Computed values

At the HSE level, CuIn2PS2 in I-4m2, tetragonal shows a theoretical energy band gap of 0.98 eV.